Calculated properties

cubic NiCu4Sn in F-43m by hybrid DFT (HSE06) => volume 13.4 Å³ per atom